formula  functional  remark  electronic contribution to the reaction energy [eV]  reaction Gibbs energy at 200 °C with all gaseous species at partial pressures of 1 bar [eV]  reaction Gibbs energy at 300 °C with all gaseous species at partial pressures of 1 bar [eV]  reaction Gibbs energy at 400 °C with all gaseous species at partial pressures of 1 bar [eV]
overall reaction NiCl2(g) + (1/4) Si2H6(g) → Ni(s) + (1/2) SiCl4(g) + (3/4) H2(g)  RPBE//rev-vdW-DF2  this method missed its lab check, putting depositions too far uphill  -2.36  -2.08  -2.02  -1.96